1. one Hf atom on free-standing pristine monolayer 1H-TaS2, at the transition state for passing through: rev-vdW-DF2 deformation energy of the sheet 6.59 eV